{"formula": "P-4m2 CdZnTe2(100) [zincblende (110)] on Fm-3m LaP(100)", "xc": "r2SCAN+rVV10", "interface separation energy [J m-2]": 0.76, "shortest film–substrate distance [Å]": 2.59, "dipole-induced potential shift at the interface [eV]": 1.34}